Computed values

r2SCAN predicts that ScZr2Ag (Pmma, orthorhombic) has a width of hyperbolic range of 0.00 eV and a mean interband ε2 from 800 to 2500 nm of 45.